DFT results

Q: What does DFT-PBEsol give for a 2D form of In$_{3}$GaTe$_{2}$Se$_{2}$?
A: The calculated band-gap energy is 1.24 eV.

Q: What does TASK give for the point defect V$_{\mathrm{Pb}}^{0}$ (next to 3 S and 3 Te) in Pb$_{4}$CdSTe$_{4}$ (space group P$\bar{1}$, No. 2) (supercell of 30 atoms)?
A: The calculated largest spacing between adjacent energy levels near the Fermi level is 1.483 eV and the calculated highest occupied to lowest unoccupied eigenvalue gap is 0.000 eV.

Task: estimate the DFT (LDA) result for vanadium tetraphosphide (VP$_{4}$) (space group C2/c, No. 15) (remark: doubtful: it includes the strain energy of another functional's geometry).
Answer: ΔH$_{f}$ -0.44 eV/atom

Task: estimate the r²SCAN+SOC result for the (100) surface of SrIr2Si2 (space group I4/mmm) (16.4 Å film).
Answer: surface energy per unit area 1.71 J/m²

Q: What does MS1 give for BaRu4Sb12 (space group Im-3)?
A: The average DOS within approximately ±0.4 eV of the Fermi level is 0.610 states/eV per atom.

Q: What does PET-OMAD-S (machine-learned potential) give for 1T-TiSSe (remark: doubtful: it includes the strain energy of another functional's geometry)?
A: The ΔH$_{f}$ is -1.26 eV/atom.

Task: estimate the mBEEF result for a (100) surface slab of Pd$_{2}$Au$_{3}$In$_{2}$ (~9 Å thick, indexed on the ordered crystal's axes).
Answer: work function φ 4.68 eV

Q: What does DFT-PBEsol give for Ba$_{2}$Pt$_{4}$Cu$_{5}$Au (space group Cmmm, No. 65)?
A: The longitudinal wave velocity of the polycrystalline aggregate is 3.852 km s⁻¹, the speed of sound (shear waves, polycrystal) is 1.935 km s⁻¹ and the Debye temperature (elastic) is 247.3 K.

Task: estimate the vdW-DF3-opt1 result for Y$_{2}$ScGe$_{2}$(101) surface (space group P4/mbm, No. 127) (slab thickness = 9.1 Å) (remark: doubtful: it includes the strain energy of another functional's geometry).
Answer: surface energy per unit area 1.70 J/m²

Task: estimate the TASK result for the point defect Nb$_{\mathrm{In}}$ in delafossite copper indium oxide (25% Nb-doped) (remark: doubtful: the moment doesn't fit the electron count, so bands are partly filled on this k-mesh).
Answer: total spin moment per cell 1.847 Bohr magnetons and highest spin magnetic moment among all atomic sites 1.347 Bohr magnetons

Task: estimate the DFT-HSE06 result for a 2D form of tin(II) oxide (SnO) (space group Pca2$_{1}$, No. 29) (2 layers thick).
Answer: IP 5.60 eV
Measurements on SnO (P4/nmm) find an ionisation energy of 4.65 eV (film, p-type, measured in air, photoelectron spectroscopy in air).

Task: estimate the DFT-r2SCAN result for TiAu4 (space group I4/m).
Answer: ΔH$_{f}$ -0.31 eV/atom

Task: estimate the optB88-vdW result for alpha-ruthenium triiodide (space group R$\bar{3}$, No. 148).
Answer: calculated band-gap energy 0.00 eV

Task: estimate the DFT-HSE06 result for the point defect V$_{\mathrm{F}}^{0}$ in CsClF$_{2}$ (space group R$\bar{3}$m, No. 166) (32-atom host supercell, chemical potentials taken from the elemental phases) (remark: doubtful: it includes the strain energy of another functional's geometry).
Answer: defect formation energy 2.08 eV

Task: estimate the DFT-PBEsol result for TiVS$_{3}$(010) surface (space group P2$_{1}$/m, No. 11) (slab thickness = 9.7 Å).
Answer: surface energy per unit area 1.01 J/m²

Q: What does DFT-PBEsol give for the point defect Ge$_{\mathrm{V}}$ in magnesium orthovanadate (Mg$_{3}$V$_{2}$O$_{8}$) (space group Cmce, No. 64) (1 out of 4)?
A: The ΔE$_{sub}$ is 4.71 eV.

Task: estimate the DFT-HSE06 result for Pt$_{4}$PdCu$_{4}$ (space group I4/mmm, No. 139).
Answer: average DOS within approximately ±0.4 eV of the Fermi level 0.465 states/eV per atom

Task: estimate the r²SCAN+rVV10 result for the point defect V$_{\mathrm{Te}}^{0}$ (next to 1 Mg, 2 Pb and 3 Sn) in MgPbSn$_{2}$Te$_{4}$ (space group P2/m, No. 10) (32-atom host supercell, chemical potentials taken from the elemental phases) (remark: doubtful: it includes the strain energy of another functional's geometry).
Answer: defect formation energy 2.42 eV

Q: What does vdW-DF give for the point defect Ta$_{\mathrm{Ca}}$ in orthorhombic calcium zirconium trioxide (space group Pnma, No. 62) (1 out of 8)?
A: The calculated largest spacing between adjacent energy levels near the Fermi level is 2.911 eV and the calculated highest occupied to lowest unoccupied eigenvalue gap is 0.571 eV.

Q: What does DFT-PBEsol give for CoPtNi$_{2}$(110) surface (space group P4mm, No. 99) (slab thickness = 7.4 Å)?
A: The surface energy per unit area is 2.48 J/m².

Task: estimate the DFT-PBEsol result for the (110) surface of Zr6C3N2 (space group C2/m) (14.1 Å film).
Answer: surface energy per unit area 2.64 J/m²

Task: estimate the DFT-HSE06 result for a (11$\bar{2}$0) surface slab of Ni$_{2}$AgIn$_{2}$ (thickness ~9 Å, Pd replacing the outermost Ag atoms) (remark: doubtful).
Answer: average DOS within approximately ±0.2 eV of the Fermi level 0.343 states/eV per atom

Task: estimate the MACE-MPA-0 (machine-learned potential) result for La3Cu2Zn7 (space group C2/m) (remark: without LO-TO splitting).
Answer: top zone-centre optical mode 170 1/cm

Task: estimate the rVV10 result for MnPt$_{2}$Se$_{6}$ (space group C2/m, No. 12).
Answer: net spin moment 0.34 μ_B/atom